Computed values

formula	case	functional	remark	adsorption energy with surface reaction, referenced to the gas-phase molecule (exothermic negative) [eV]
F2 on an initially clean (110) surface of InP	coverage 0.68 per nm², reacted: split into F (on P) and F (on In), 1 F-F bond opened	RPBE-D3//r2SCAN+rVV10	the same calculation in r2SCAN+rVV10 missed its lab check	-5.78
GeCl4 adsorbed on hydroxylated m-HfO2(-111), 2.3 terminal + 2.3 bridging OH nm⁻²	coverage 0.76 per nm², reacted: split into GeCl3 (on Hf and O) and Cl (on Hf), 1 Ge-Cl bond opened	ωB97M-V//r2SCAN+rVV10	not checked against measurements; other products may be lower	-1.94
Ti(NMe2)4 adsorbed on Mo(110), with half a layer of O in threefold hollows (2×1)	coverage 0.89 per nm², reacted: split into TiC6H18N3 (on Mo and O) and C2H6N (on Mo), 1 Ti-N bond opened	vdW-DF2	not checked against measurements; other products may be lower	-1.64
SF4 on a clean silicon (100) surface, p(2×2) reconstruction with asymmetric (buckled) dimers	coverage 0.85 per nm², reacted: split into SF (on Si) and 3 × F (on Si), 3 S-F bonds opened	r2SCAN+rVV10	this method missed its lab check; other products may be lower	-8.70
HF + bare wurtzite ZnO(10-10) system	coverage 0.75 per nm², reacted: split into F (on Zn) and H (on O), 1 F-H bond opened	ωB97M-V//r2SCAN+rVV10	not checked against measurements	-1.57
clean beta-phase Ga2O3(010) substrate after TaCl5 adsorption	coverage 0.73 per nm², reacted: split into TaCl4 (on Ga and O) and Cl (on Ga), 1 Ta-Cl bond opened	r2SCAN+rVV10	not checked against measurements; the surface is metastable, as it has a lower form; other products may be lower	-5.18
2,2,6,6-tetramethyl-3,5-heptanedione (enol) adsorbed on Si0.5Ge0.5(100)-(2×1), with one H on each dimer atom	coverage 0.41 per nm², reacted: C11H21O2 (with H from the surface, on Si)	ωB97M-V//r2SCAN+rVV10	not checked against measurements; one random arrangement of the alloy; other products may be lower	-1.67
trimethylaluminium on clean Ti(0001)	coverage 0.84 per nm², reacted: split into AlC3H7 (on Ti) and 2 × H (on Ti), 2 C-H bonds opened	rev-vdW-DF2	the same calculation in r2SCAN+rVV10 missed its lab check; the program warned about an electronic state; counts from the monomer, though the vapour can be largely dimers; other products may be lower	-4.40
AlMe2Cl adsorbed on bare amorphous Al2O3	coverage 0.90 per nm², reacted: split into AlC2H6 (on Al and O) and Cl (on Al), 1 Al-Cl bond opened	rev-vdW-DF2//r2SCAN+rVV10	not checked against measurements; one small patch, and a learned potential made the glass; counts from the monomer, though the vapour can be largely dimers; other products may be lower	-2.94
Ta(110) with adsorbed PH3 and no other surface species or termination layer	coverage 0.81 per nm², reacted: split into P (on Ta) and 3 × H (on Ta), 3 P-H bonds opened	rev-vdW-DF2	the same calculation in r2SCAN+rVV10 missed its lab check	-4.94
EtI adsorbed on bare Co(0001)	coverage 1.19 per nm², reacted: split into C2H5 (on Co) and I (on Co), 1 I-C bond opened	r2SCAN+rVV10	this method missed its lab check; other products may be lower	-2.75
SiH3(NMe2) adsorbed on Ge(100)-(2×1), with one Cl on each dimer atom	coverage 0.78 per nm², reacted: split into SiC2H8NCl (with Cl from the surface, unbound) and H (on Ge), 1 Si-H bond opened	RPBE-D3//r2SCAN+rVV10	not checked against measurements; other products may be lower	-0.78
BF3 adsorbed on amorphous SiO2 with 4.1 Si-CH3 per nm²	coverage 0.69 per nm², reacted: split into BCH3F2 (with CH3 from the surface, unbound) and F (on Si), 1 B-F bond opened	r2SCAN+rVV10	not checked against measurements; one small patch, and a learned potential made the glass; other products may be lower	-0.86
F2 adsorbed on monolayer WSe2 (freestanding)	coverage 0.66 per nm², reacted: split into 2 × F (on Se), 1 F-F bond opened	r2SCAN+rVV10	not checked against measurements	-2.04
Br2 on (1×1)-H/Ru(0001), H at fcc sites	coverage 0.99 per nm², reacted: split into 2 × Br (on Ru), 1 Br-Br bond opened	rev-vdW-DF2	not checked against measurements; other products may be lower	-1.66
Cu(111) with adsorbed Si5H12 and no other surface species or termination layer	coverage 1.14 per nm², reacted: split into Si5H11 (on Cu) and H (on Cu), 1 Si-H bond opened	r2SCAN+rVV10	this method missed its lab check; other products may be lower	-3.15